NiPd3Si8 in Pm-3m | PET-OMat-S (machine-learned potential) | Voigt–Reuss–Hill shear modulus: 11.11 GPa | polycrystalline Young's modulus (Hill): 32.40 GPa | highest Γ-point phonon frequency of the simulation cell: 341.9 cm-1 | mixing energy relative to NiSi2 and PdSi2 in the Fm-3m structure: 6.137 meV/atom | Poisson's ratio νH in the Hill approximation: 0.458 | longitudinal sound velocity vl (polycrystalline): 5.167 km/s
hexagonal Nb3N in #187, on the lattice of Re3N | r2SCAN | average nearest-neighbor distance ⟨dNN⟩: 2.271 Å | mean first-shell distance at the Nb site: 2.557 Å
tetragonal SnAlRe in #107 | LDA | calculated energy gap: 0.20 eV
monoclinic ordered MgSiP1.5Sb0.5 in #5 | r2SCAN | CBM effective mass: 0.32 m0